Calculated properties

compound; symmetry; functional; θ_D from elastic constants [K]
ZrO2; Pbcn; HSE06; 523.3
PtPdV6Ge4; Pm; PET-OMat-S (machine-learned potential); 333.3
Cu5AgO2; Cm; PBEsol; 259.4
PbZnCd2SSe3; Pm; PET-OMAD-S (machine-learned potential); 124.0